Simulation summary

Calculations on Mg5Pt2Sn (R-3m) with r2SCAN yield a ρ_calc of 7.14 g cm⁻³, a cohesive energy (E_coh) of 3.39 eV/atom and a DOS at the Fermi level of 0.30 per eV per atom.

With r2SCAN+rVV10, we obtain for UO2Cl (P21/m) a largest site-resolved magnetic moment of 0.87 μ_B, a saturation magnetic polarisation J_s of 0.00 T and an E(lowest non-FM order) − E(FM) of -6.7 meV per magnetic atom.

With r2SCAN+rVV10, we obtain for NaGaO2 (I-42d) a calculated band gap E_g of 3.40 eV.

Calculations on Hf2MnIr (P4/mmm) (element: H) with r2SCAN yield an average binding energy of interstitial H of 0.26 eV/atom, a volumetric strain ΔV/V_0 due to filling with H of 3.1 %, a ΔE vs. competing phases (H-filled host) of 119 meV per atom, a magnitude of ΔV per incorporated H atom of 2.1 Å3 and an average binding energy per inserted H atom of 0.26 eV.

With r2SCAN+rVV10, we obtain for NaRhS2 (P-3m1) an average volume per atom of 17.5 Å³/atom.

With PBEsol, we obtain for Na2BeB2O5 (C2/c) an E_f of -2.41 eV/atom.

Calculations on TiMnFe2Sb2 (P-4m2) with PBE yield a largest site-resolved magnetic moment of 2.59 μ_B, a saturation magnetic polarisation J_s of 0.12 T, a magnitude of the spin polarization at the Fermi level of 98 % and an E(lowest non-FM order) − E(FM) of 1 meV per magnetic atom.

With DD-r2SCANH, we obtain for low-cristobalite AlPO4 a calculated band gap E_g of 10.67 eV. When AlPO4 (phase not stated) is measured, the optical gap is 8.1 eV.